First-principles data

| crystal | space group | system | method | mean αL (300–1600 K) from uMLIP molecular dynamics [10⁻⁶/K] |
|---|---|---|---|---|
| CoP2Ru | No. 11 | temperature: 1600 | PET-MAD, by classical dynamics | 14.1 |